Computed values

Q: What does r2SCAN+rVV10 give for DyS2 (space group P21/c, No. 14)?
A: The compression modulus is 92 GPa.

Task: estimate the DFT (r2SCAN) result for Fe7Si6 (space group R-3, No. 148).
Answer: compression modulus 271 GPa

Q: What does DFT (r2SCAN) give for wurtzite AlAs (space group P63mc, No. 186)?
A: The compression modulus is 76 GPa.
When AlAs (zincblende, F-43m) is measured, the bulk modulus is 77 GPa.

Task: estimate the r2SCAN+rVV10 result for Cs2In2O3 (space group R32).
Answer: compression modulus 53 GPa